First-principles data

Calculations on Zr2CoAl3 (R-3m) with DFT-r2SCAN yield a maximum atomic magnetic moment μ_max of 1.52 Bohr magnetons, a volume magnetization μ0M of 0.00 T, a Fermi-level spin polarization magnitude of 0.0 % and an energy of the lowest non-ferromagnetic order relative to the ferromagnetic state of -44 meV per magnetic atom.
Calculations on technetium tetrachloride (TcCl4) (I4/mmm, No. 139) with r2SCAN+rVV10 yield a maximum atomic magnetic moment μ_max of 2.01 Bohr magnetons, a volume magnetization μ0M of 0.30 T, a Fermi-level spin polarization magnitude of 96 % and an energy of the lowest non-ferromagnetic order relative to the ferromagnetic state of 13 meV per magnetic atom.
With r2SCAN+rVV10, we obtain for Cr2Y3Cs5S10 (P-3m1, No. 164) (remark: the magnetic order is undecided) a maximum atomic magnetic moment μ_max of 3.01 Bohr magnetons, a volume magnetization μ0M of 0.00 T and an energy of the lowest non-ferromagnetic order relative to the ferromagnetic state of 0.0 meV per magnetic atom.
Calculations on Ba2VO6P (Cmcm, No. 63) with r2SCAN+U yield a maximum atomic magnetic moment μ_max of 1.54 Bohr magnetons, a volume magnetization μ0M of 0.00 T and an energy of the lowest non-ferromagnetic order relative to the ferromagnetic state of -10 meV per magnetic atom.
With DFT-r2SCAN, we obtain for Tc2FeSi (Fm-3m) a maximum atomic magnetic moment μ_max of 2.64 Bohr magnetons, a volume magnetization μ0M of 0.00 T, a Fermi-level spin polarization magnitude of 0.0 % and an energy of the lowest non-ferromagnetic order relative to the ferromagnetic state of -17 meV per magnetic atom.
With DFT-r2SCAN, we obtain for InY (P4/mmm, No. 123) a maximum atomic magnetic moment μ_max of 0.21 Bohr magnetons, a volume magnetization μ0M of 0.00 T, a Fermi-level spin polarization magnitude of 0.0 % and an energy of the lowest non-ferromagnetic order relative to the ferromagnetic state of -6 meV per magnetic atom.
With DFT-r2SCAN, we obtain for Mn2LuSiC (Cmcm, No. 63) a maximum atomic magnetic moment μ_max of 2.08 Bohr magnetons, a volume magnetization μ0M of 0.00 T, a Fermi-level spin polarization magnitude of 0.0 % and an energy of the lowest non-ferromagnetic order relative to the ferromagnetic state of -10 meV per magnetic atom.
With r2SCAN+U, we obtain for V3Li4O8 (R-3m, No. 166) a maximum atomic magnetic moment μ_max of 0.81 Bohr magnetons, a volume magnetization μ0M of 0.00 T and an energy of the lowest non-ferromagnetic order relative to the ferromagnetic state of -1 meV per magnetic atom.
Calculations on Cr2O5 (C2/m) with r2SCAN+U yield a maximum atomic magnetic moment μ_max of 0.74 Bohr magnetons, a volume magnetization μ0M of 0.00 T and an energy of the lowest non-ferromagnetic order relative to the ferromagnetic state of -92 meV per magnetic atom.
Calculations on RuRbIO6 (Imma, No. 74) with DFT-r2SCAN yield a maximum atomic magnetic moment μ_max of 0.91 Bohr magnetons, a volume magnetization μ0M of 0.00 T and an energy of the lowest non-ferromagnetic order relative to the ferromagnetic state of -136.3 meV per magnetic atom.
Calculations on CoMnGeSi (P2_1, No. 4) with DFT-r2SCAN (remark: the magnetic order is undecided) yield a maximum atomic magnetic moment μ_max of 2.35 Bohr magnetons, a volume magnetization μ0M of 0.00 T, a Fermi-level spin polarization magnitude of 0.0 % and an energy of the lowest non-ferromagnetic order relative to the ferromagnetic state of -1.4 meV per magnetic atom.
With DFT-r2SCAN, we obtain for NbSeBr (C2/m) a maximum atomic magnetic moment μ_max of 0.21 Bohr magnetons, a volume magnetization μ0M of 0.00 T, a Fermi-level spin polarization magnitude of 0.0 % and an energy of the lowest non-ferromagnetic order relative to the ferromagnetic state of -5 meV per magnetic atom.
With r2SCAN+rVV10, we obtain for Fe2PbSrO6 (Fm-3m, No. 225) a maximum atomic magnetic moment μ_max of 3.19 Bohr magnetons, a volume magnetization μ0M of 0.81 T, a Fermi-level spin polarization magnitude of 15 % and an energy of the lowest non-ferromagnetic order relative to the ferromagnetic state of 54 meV per magnetic atom.
Calculations on MgEuLa (I4mm, No. 107) with DFT-PBE yield a maximum atomic magnetic moment μ_max of 6.94 Bohr magnetons, a volume magnetization μ0M of 0.00 T, a Fermi-level spin polarization magnitude of 0.0 % and an energy of the lowest non-ferromagnetic order relative to the ferromagnetic state of -11.9 meV per magnetic atom.
With r2SCAN+U, we obtain for FeNi2LiO4 (Cmmm, No. 65) a maximum atomic magnetic moment μ_max of 4.00 Bohr magnetons, a volume magnetization μ0M of 0.80 T and an energy of the lowest non-ferromagnetic order relative to the ferromagnetic state of -66 meV per magnetic atom.
With r2SCAN+U, we obtain for FeK2Br4 (P-1, No. 2) (remark: the magnetic order is undecided) a maximum atomic magnetic moment μ_max of 3.54 Bohr magnetons, a volume magnetization μ0M of 0.00 T and an energy of the lowest non-ferromagnetic order relative to the ferromagnetic state of 0.0 meV per magnetic atom.
With DFT-r2SCAN, we obtain for TcIrSrO6 (P-31c, No. 163) a maximum atomic magnetic moment μ_max of 0.91 Bohr magnetons, a volume magnetization μ0M of 0.00 T and a Fermi-level spin polarization magnitude of 100 %.
With r2SCAN+U, we obtain for MnBF5 (P-1, No. 2) a maximum atomic magnetic moment μ_max of 4.24 Bohr magnetons, a volume magnetization μ0M of 0.00 T and an energy of the lowest non-ferromagnetic order relative to the ferromagnetic state of -4.2 meV per magnetic atom.
With DFT-r2SCAN, we obtain for Al8Mn4Mg (I4/mmm, No. 139) (remark: the magnetic order is undecided) a maximum atomic magnetic moment μ_max of 2.63 Bohr magnetons, a volume magnetization μ0M of 0.00 T, a Fermi-level spin polarization magnitude of 0.0 % and an energy of the lowest non-ferromagnetic order relative to the ferromagnetic state of -1.3 meV per magnetic atom.
With HSE06+D3, we obtain for cubic perovskite NiAgF3 a maximum atomic magnetic moment μ_max of 1.74 Bohr magnetons and a volume magnetization μ0M of 0.00 T.
With DFT-r2SCAN, we obtain for FeBeN2 (Pna2_1, No. 33) a maximum atomic magnetic moment μ_max of 2.32 Bohr magnetons, a volume magnetization μ0M of 0.00 T, a Fermi-level spin polarization magnitude of 0.0 % and an energy of the lowest non-ferromagnetic order relative to the ferromagnetic state of -360 meV per magnetic atom.
With DFT-r2SCAN, we obtain for CuCs4O4 (P-1, No. 2) (remark: the magnetic order is undecided) a maximum atomic magnetic moment μ_max of 1.01 Bohr magnetons, a volume magnetization μ0M of 0.16 T and an energy of the lowest non-ferromagnetic order relative to the ferromagnetic state of 1 meV per magnetic atom.
With r2SCAN+U, we obtain for CrYbTeO6 (P2_12_12, No. 18) a maximum atomic magnetic moment μ_max of 2.43 Bohr magnetons and a volume magnetization μ0M of 0.00 T.
Calculations on MnNiK2Cl6 (P4/mbm, No. 127) with r2SCAN+U+rVV10 yield a maximum atomic magnetic moment μ_max of 4.43 Bohr magnetons, a volume magnetization μ0M of 0.00 T and an energy of the lowest non-ferromagnetic order relative to the ferromagnetic state of -87.1 meV per magnetic atom.